Calculated properties

Q: What does PBEsol give for N2 Ti1 Zr1 in No. 187?
A: The density of states within about 0.2 eV of the Fermi energy is 0.273 states/eV per atom.

Task: estimate the LDA result for Co2 Fe3 V3 in No. 115.
Answer: mean atomic volume 10.9 Å^3/atom